Simulation summary

Compound; Symmetry; Case; Method; Remark; Result
3C-SiC (F-43m) at a substitutional Sn doping level of 7.6×10²⁰/cm³ (1.56% of C sites); -; periodic charge-neutral doping, pristine r2SCAN lattice constants, SOC not included; r²SCAN; "not checked against measurements; other states lie between the host-like edges"; calculated gap between occupied and unoccupied bands of the doped supercell at the sampled k-points 0.529 eV
AlI3 adsorbed on Al/Ir-terminated IrAl(110) precovered with 7.8 Cl per nm²; -; 1.02 nm² cell; rev-vdW-DF2; the layer rearranges into a higher form than its reference, and a lower one may exist; "shortest I–Ir bond length between adsorbate and surface 2.76 angstrom; longest Al-I bond length in the adsorbate 2.63 angstrom"
4H-silicon carbide; -; W at the Si position, neutral defects on silicon k sites in 4H, 2 unpaired spins each, orientationally averaged; PBEsol (partly with r²SCAN force constants) + T-matrix and Boltzmann transport; "the same calculation in r2SCAN missed its lab check; leaves out scattering by the defect's spin or reorientation; from a small supercell, whose images affect the defect strongly"; "κ_lat(300 K) at a defect concentration of 1×10¹⁷ cm⁻³ 418 W/(m K); phononic thermal conductivity at 300 K with 1 × 10¹⁸ defects per cubic centimeter 381 W/(m K); phonon thermal conductivity at 300 K and a defect density of 1 × 10¹⁹ cm⁻³ 281 W/(m K); lattice thermal conductivity (LTC) with 1 × 10^20 defects/cm^3 at T = 300 K 125 W/(m K)"
α-quartz SiO2; P3221; P on Si's site next to a vacancy of Si, charge 0, spin 1/2, about C1 symmetry, nucleus: Si with 4 O at 1.60 to 1.69 Å, 2.44 Å from the atom with the most spin; DD-PBE0 on HSE06 geometries; -; atomic spin population (Voronoi partitioning) 0.004 electrons
substitutional H on an O site in amorphous indium zinc oxide (In/Zn = 1/5); -; -; HSE06; "a learned potential made the glass; not checked against measurements; the RPA puts such levels lower in energy; leaves out sites that trap nothing; some of its traps are shallow in r2SCAN, and may ionise in a larger cell"; "standard deviation over sites of the Fermi level at which charge states +1 and -1 have equal formation energy 0.34 eV; site-to-site variation (standard deviation) of the +1/-1 level, after any energetically favorable hop at each charge 0.34 eV"
CH3F adsorbed on a free monolayer of MoS2; -; coverage 0.72 per nm², intact; r²SCAN+rVV10; -; "E_def(surface) 0.00 eV; adsorbate deformation energy 0.00 eV; ΔE_int of the deformed adsorbate and slab -0.19 eV; nonlocal dispersion contribution to the adsorption energy -0.12 eV; change in zero-point vibrational energy on adsorption 0.02 eV; highest harmonic vibrational frequency of the adsorbate 3113 1/cm"
a-SiOₓ (x = 1.5, Si₄₄O₆₆ model); -; one H2O molecule, most stable site in a single supercell, center 2.69 Å from the nearest unperturbed host atom, shortest guest–host distance d(H–O) = 1.88 Å; r²SCAN on r²SCAN+rVV10 geometries; "not checked against measurements; the glass is a bond-switching model"; E_sol (vs. free gas, < 0 if bound) -0.47 eV
the gas-phase reaction InI → In + I; -; -; PBE0-D3(BJ); -; "In-L bond length in the reactant (L = leaving ligand, bound through I) 2.774 angstrom; total Wiberg-Mayer bond index to the leaving ligand 1.13; k_rel (relaxed force constant) of the bond undergoing dissociation 106 N/m; atoms-in-molecules (AIM) charge on the leaving ligand in the reactant -0.58 e; vertical electronic dissociation energy (unrelaxed fragments) 358 kJ/mol"
the reaction TaF5* → TaF4* + F* on Si-terminated TaSi2(10-12); -; -; optB88-vdW//rev-vdW-DF2; this method puts whole depositions too far uphill; surface reaction energy ΔE, each adsorbate in its own cell -0.33 eV
amorphous InGaZnO4 (cooled at 3 K/ps); -; "H atom (neighbours In at 1.97 Å (which has 5 O), In at 2.03 Å (6 O); nearest O at 2.55 and 2.55 Å) at an O vacancy holding two H (charge 0; as two H on metals; the missing O was bonded to 3 In and 1 Zn; nearest metals Zn at 1.9 Å, In at 2.2 Å, In at 2.2 Å, In at 2.3 Å and Ga at 3.1 Å)"; LAK on r²SCAN geometries; "such values missed their lab check, which had only other elements; a learned potential made the glass"; "NQCC C_Q for ²H 0.048 MHz; quadrupolar asymmetry 0.20"
bulk YF3; Pnma; etch reaction YF3(s) + H(Me2amd)(g) → YF2(Me2amd)(g) + HF(g) (Me2amd = N,N'-dimethylacetamidinate); RPBE//r²SCAN+rVV10; only r2SCAN+rVV10 has a lab check's verdict; overall energy of reaction per atom etched 2.78 eV
rock salt Al0.67Sc0.33N with La on 8.33% of the cation sites; -; stress-free, one quasi-random Al28Sc16La4N48 cell; r²SCAN+rVV10; not checked against measurements; unit-cell parameter a 4.389 angstrom
one K atom on free-standing monolayer 1T-HfSe2 with one Se vacancy in the upper face; -; where it lands from above, in a periodic sheet of 47 atoms; HSE06+rVV10 on r²SCAN+rVV10 geometries; -; "HOMO level, with the atom-side vacuum level as zero -4.27 eV; energy of the lowest unoccupied state referenced to the atom-side vacuum level -4.02 eV"
α-Al₂O₃(0001) (initially bare) after replacement of 0.7 O/nm² with 2 Cl per O; -; 1.37 nm² supercell; HSE06//r²SCAN+rVV10; -; "E_VBM − E_vac of the slab -8.04 eV; E_CBM − E_vac of the slab -2.47 eV"
gas-phase dissociative electron attachment e⁻ + BMe(NEt2) → BMe + NEt2⁻; -; -; CCSD(T)//ωB97X-D3(BJ); not checked against measurements; thermodynamic threshold (T = 0 K) 3.29 eV
gas-phase DEA reaction CH₂FCF₂ + e⁻ → C₂HF₃ + H⁻; -; parent molecule: 1,1,2-trifluoroethyl radical; CCSD(T)//ωB97X-D3(BJ); not checked against measurements; thermodynamic threshold (T = 0 K) 1.09 eV